Computed values

[LDA] Ag₃Au₃Zn₄ (space group C2/m, No. 12) (remark: doubtful: it includes the strain energy of another functional's geometry): mixing energy relative to Au₃Zn₂ and Ag₃Zn₂ in the Immm structure = -30.60 meV/atom